DFT results

transition-state theory on ωB97M-V//r²SCAN+rVV10 gives H2O adsorbed on a full inhibitor layer of trimethoxy(propyl)silane (bound by Si(nPr)(OMe)3 + H* → SiC5H13O2* + CH4O; 2.8 per nm²) on a-SiO₂ (4.1 OH/nm²) (in-plane cell area 1.45 nm², pressure of the gas 10 Pa) (remark: r2SCAN+rVV10 missed its lab check on layers' densities and losses; one patch of a glass that a learned potential made; the slab has a lower form) a base-10 logarithm of the equilibrium fractional coverage of the intact adsorbate at 250 °C, without reactions of -8.3.